Sr2Co(SO3)3 (space group P-1)
functional: Boltzmann equation in r2SCAN+U
remark: without scattering by spins
r2SCAN+U anisotropy ratio (max/min) of the lattice thermal conductivity at 300 K: 1.53
smallest principal value of the r2SCAN+U lattice thermal conductivity tensor at 300 K: 1.02 W/(m·K)
average lattice thermal conductivity at 300 K from the Boltzmann transport equation with r2SCAN+U: 1.29 W/(m·K)

Ruddlesden-Popper CoLa2O4 (space group I4/mmm)
functional: DFT (r2SCAN)
density: 7.00 g/cm^3
cohesive energy per atom: 6.36 eV atom⁻¹

LiPt2Sc2 (space group P4/mbm)
functional: DFT (r2SCAN)
volume: 18.6 Å^3/atom

HgPb2Sb2 (space group I4/mmm)
functional: r2SCAN+rVV10
volume: 34.9 Å^3/atom

Ag2S4SnZn (space group I-42m)
functional: an optimally tuned hybrid (PBE-based, with a spin-orbit correction)
excess of the minimum direct energy gap over E_g as predicted by the optimally tuned hybrid: 0.00 eV

CHf2N (space group R-3m)
functional: optB86b-vdW
formation energy: -1.54 eV atom⁻¹

huanzalaite (MgO4W), temperature: 300, grain: 20, mass of: Mg, mass: 114.8
functional: Boltzmann equation in r2SCAN, with Mg's mass set to 114.8
mean phonon thermal conductivity κ_ph for 20 nm grains at 300 K from the Boltzmann transport equation with r2SCAN force constants and an altered mass for one atomic species: 3.41 W/(m·K)

PdSiY (space group Pmmn)
functional: DFT (r2SCAN)
formation energy: -1.05 eV atom⁻¹

O16Sr2Zr7 (space group R-3)
functional: r2SCAN+rVV10
calculated band-gap energy: 4.58 eV

CuInSiTe4 (space group I-4)
functional: r2SCAN+rVV10
calculated band-gap energy: 1.24 eV

AlGe2La2 (space group C2/c)
functional: r2SCAN+rVV10
calculated band-gap energy: 0.00 eV

In2Sc (space group Cmmm)
functional: DFT (r2SCAN)
total magnetic moment per atom: 0.00 μB/atom